transition-state theory on rev-vdW-DF2//r2SCAN+rVV10 gives the reaction HfCp(NMe2)3 → C11H22HfN3* + H* (by C-H scission; HfCp(NMe2)3 = (cyclopentadienyl)tris(dimethylamido)hafnium) at a full inhibitor layer of ethanol (bound by EtOH → C2H5O* + ½ H2; 6.7 per nm²), less one molecule per cell, on bare W(110) (1.48 nm² cell, gas at 10 Pa) (remark: not checked against measurements; a product has no bond to the surface, and might desorb; assumes that the H is carried off; its electronic state is in doubt; the inhibitors move aside, over an unknown barrier; the reference layer relaxed to a lower form; with estimated vibrations) a log10 of the net rate per site in s⁻¹, ignoring competing reactions (150 °C) of -27.2, a log10 of the net rate per site in s⁻¹, ignoring competing reactions (250 °C) of -23.3 and a log10 of the net rate per site in s⁻¹, ignoring competing reactions (350 °C) of -20.7.

transition-state theory on r2SCAN+rVV10 gives the reaction MoCl5 → MoCl5* (between the inhibitors) at a full inhibitor layer of pivalic acid (bound by tBuCOOH → C5H9O* + O* + ½ H2; 2.6 per nm²) on clean molybdenum (110) surface (surface cell area 1.54 nm², p = 10 Pa) (remark: not checked against measurements; from a constrained structure, not a true saddle; other bonds change too; the adsorbed precursor is ionized, so this holds only at about one per cell; the product can fall back, so it assumes a further step that takes 1 s; the top may be a constrained point on the way into the layer; with estimated vibrations) a log10 of the net rate per site in s⁻¹, ignoring competing reactions (250 °C) of 4.1, a log10 of the net rate per site in s⁻¹, ignoring competing reactions (400 °C) of 1.9 and a log10 of the net rate per site in s⁻¹, ignoring competing reactions (550 °C) of -1.0.

transition-state theory on r2SCAN+rVV10 gives the reaction RuCp2 → C10H9Ru* + H* (by C-H scission, on the surface's metal atoms; RuCp2 = bis(cyclopentadienyl)ruthenium) at a full inhibitor layer of aniline (bound by aniline → C6H6N* + ½ H2; 4.5 per nm²) on bare TiN(100) slab (surface cell area 1.78 nm², p = 10 Pa) (remark: not checked against measurements; from a constrained structure, not a true saddle; its electronic state is in doubt; the final products' energy is unknown; with estimated vibrations) a log10 of the net rate per site in s⁻¹, ignoring competing reactions (150 °C) of -37.8, a log10 of the net rate per site in s⁻¹, ignoring competing reactions (250 °C) of -30.6 and a log10 of the net rate per site in s⁻¹, ignoring competing reactions (350 °C) of -25.6.

transition-state theory on optB88-vdW//r2SCAN+rVV10 gives the reaction SiH4 → SiH3* + H* on bare Si(100), with buckled dimers (p(2×2)) (1.18 nm² cell, gas at 10 Pa) (remark: r2SCAN+rVV10 missed its lab check on sticking probabilities; a lower path may exist) a log10 of the net rate per site in s⁻¹, ignoring competing reactions (150 °C) of 1.9, a log10 of the net rate per site in s⁻¹, ignoring competing reactions (250 °C) of 1.9, a log10 of the net rate per site in s⁻¹, ignoring competing reactions (350 °C) of 1.9 and a log10 of the net rate per site in s⁻¹, ignoring competing reactions (450 °C) of 1.9.

transition-state theory on r2SCAN+rVV10 predicts that the reaction O-H* + ZnEt2 → O-ZnEt* + C2H6 (ZnEt2 = diethylzinc) at a full inhibitor layer of (dimethylamino)trimethylsilane (bound by SiMe3(NMe2) + H* → SiC3H9* + C2H7N; 2.8 per nm²), less one molecule per cell, on amorphous SiO2 with 4.1 OH per nm² (1.45 nm² cell, gas at 10 Pa) (remark: not checked against measurements; one patch of a glass that a learned potential made; the slab has a lower form; with estimated vibrations) has a log10 of the net rate per site in s⁻¹, ignoring competing reactions (150 °C) of -2.3, a log10 of the net rate per site in s⁻¹, ignoring competing reactions (250 °C) of -2.1 and a log10 of the net rate per site in s⁻¹, ignoring competing reactions (350 °C) of -1.8.

transition-state theory on HSE06-D3(BJ)//r2SCAN+rVV10 predicts that the reaction O-H* + HfCl4 → O-HfCl3* + HCl on 4H-SiC(0001) slab with every top-layer silicon atom terminated by one OH group (surface cell area 0.98 nm², p = 10 Pa) (remark: r2SCAN+rVV10 missed its lab check on sticking probabilities; an unconfirmed saddle; on the hexagonally stacked one of this polytype's two terraces; with estimated vibrations) has a log10 of the net rate per site in s⁻¹, ignoring competing reactions (150 °C) of 4.2, a log10 of the net rate per site in s⁻¹, ignoring competing reactions (250 °C) of 4.1, a log10 of the net rate per site in s⁻¹, ignoring competing reactions (350 °C) of 4.1 and a log10 of the net rate per site in s⁻¹, ignoring competing reactions (450 °C) of 4.0.

transition-state theory on HSE06-D3(BJ)//r2SCAN+rVV10 predicts that the reaction O-H* + MoCl5 → O-MoCl4* + HCl at a full inhibitor layer of acetylacetone (enol) (bound by Hacac + OH* → C5H7O2* + H2O; 3.0 per nm²), less one molecule per cell, on hydroxylated m-ZrO₂(1̄11), bridging OH coverage 4.5 nm⁻² (surface cell area 1.33 nm², p = 10 Pa) (remark: not checked against measurements; from a constrained structure, not a true saddle; the reference layer relaxed to a lower form; the top may be a constrained point on the way into the layer; with estimated vibrations) has a log10 of the net rate per site in s⁻¹, ignoring competing reactions (250 °C) of 2.9, a log10 of the net rate per site in s⁻¹, ignoring competing reactions (400 °C) of 1.9 and a log10 of the net rate per site in s⁻¹, ignoring competing reactions (550 °C) of 1.3.

transition-state theory on HSE06-D3(BJ)//r2SCAN+rVV10 predicts that the reaction O-[C3H7Cl2Si]* + Hf(NMe2)4 → O-Hf(NMe2)3* + [C3H7Cl2Si]NMe2* (Hf(NMe2)4 = tetrakis(dimethylamido)hafnium) at a full inhibitor layer of trichloro(propyl)silane (bound by Si(nPr)Cl3 + H* → SiC3H7Cl2* + HCl; 2.5 per nm²), less one molecule per cell, on OH-terminated amorphous HfO₂ (6.7 OH nm⁻²) (surface cell area 1.19 nm², p = 10 Pa) (remark: not checked against measurements; a by-product's leaving isn't counted; a higher saddle may lie on the way; an unconfirmed saddle; one patch of a glass that a learned potential made; the product can fall back, so it assumes a further step that takes 1 s; with estimated vibrations) has a log10 of the net rate per site in s⁻¹, ignoring competing reactions (150 °C) of -9.8, a log10 of the net rate per site in s⁻¹, ignoring competing reactions (250 °C) of -11.9 and a log10 of the net rate per site in s⁻¹, ignoring competing reactions (350 °C) of -13.4.